formula	symmetry	case	observed	theory	remark	result
Ta2CuAl intermetallic	I4/mmm	-	-	BLYP	-	V/N 16.5 Å³/atom
Cd3BeS3Te	R3m	-	-	PET-OMAD-S (machine-learned potential)	-	Hill-averaged shear modulus G_H 21.08 GPa; Young's modulus (Voigt–Reuss–Hill average) 56.53 GPa; C11 88.20 GPa; C12 39.89 GPa; C13 44.12 GPa; C33 102.9 GPa
silica	Ibam	(010) in-plane biaxial strain of -1.2%	unstrained SiO2 (quartz, P3121): band gap 9.0 eV (approximate)	HSE06 hybrid DFT	-	calculated electronic band gap 7.67 eV
CaLaAgSeTe2	Cmcm	on the lattice of SrLaAgSeTe2	-	HISS+SOC	-	calculated lowest direct bandgap 1.930 eV
Y6Mg2AlIn3 intermetallic	I4mm	using the Y6Zn2AlIn3 cell parameters	-	HSE06 hybrid DFT	-	calculated electronic band gap 0.00 eV
BaPbSe2	P63/mmc	on the lattice of BaCaSe2	-	HSE12+SOC	-	lowest zone-center optical phonon frequency (negative if imaginary) 30.84 cm^-1
Al5NP4	I-4	-	-	PET-OMAD-S (machine-learned potential)	-	V/N 17.9 Å³/atom
Rb2KAu3Bi2	R-3m	at 3 GPa	-	r2SCAN meta-GGA	-	calculated electronic band gap 0.99 eV
calcium fluoroberyllate	I41/a	shear strain of +1.8% between the [110] and [001] directions	-	GGA-PBEsol	without LO-TO splitting	highest Γ-point phonon frequency 769 cm^-1
stannite Cu2ZnSiTe4	I-42m	+2.4% (100) biaxial strain, out-of-plane dimension fixed	-	PET-OMat-S+D3(BJ) (machine-learned potential)	-	strain energy E_s 10.98 meV per atom; average in-plane normal stress (+ tensile, − compressive) 2.672 GPa
Cu4ZrS4 (copper zirconium sulfide)	I-42m	-	-	GGA-PBEsol	-	K_0 88 GPa
Y2InSbO7	Ama2	-	-	r2SCAN meta-GGA	-	ρ_calc 6.176 g/cc; ⟨d_NN⟩ 2.059 angstrom; lattice parameter along the a axis 7.465 angstrom; cell parameter along the b axis 10.40 angstrom; cell parameter along the c axis 7.289 angstrom; Sb-site bond length averaged over the 6 nearest neighbours 1.972 angstrom
Fe3PtB2 (iron platinum boride)	Fmm2	using the Fe3NiB2 cell parameters	-	r2SCAN meta-GGA	-	electronic DOS in a window of about ±0.2 eV centered on the Fermi energy 0.376 states/eV per atom; near-E_F spin polarization -36.08 %; largest single-site spin moment (m_max) 2.493 μ_B
CaMgTe2 (calcium magnesium telluride)	R-3m	(0001) in-plane biaxial strain of -2.4%	-	GGA-PBEsol	-	calculated lowest direct bandgap 2.296 eV
SrRhP	P-6m2	-	-	r2SCAN meta-GGA	-	E_f -1.03 eV per atom
BaSrSn intermetallic	F-43m	-	-	PET-MAD-S 1.6+D3(BJ) (machine-learned potential)	-	Hill-averaged shear modulus G_H 12.98 GPa; Young's modulus (Voigt–Reuss–Hill average) 32.51 GPa; C11 48.13 GPa; C12 8.76 GPa; C44 9.76 GPa; Poisson's ratio (Hill) 0.252